DFT results

Formula	Symmetry	Functional	Remark	HgS–ZnS mixing energy (P3221 endmembers as reference) [meV per atom]
Zn2HgS3	P1	rVV10	doubtful: the cell and its end members may not have kept one structure	38.21